Calculated properties

* orthorhombic ZrRuP in Pnma, (010) facet, 3.9 Å thick: DFT-PBEsol surface energy 2.47 J/m²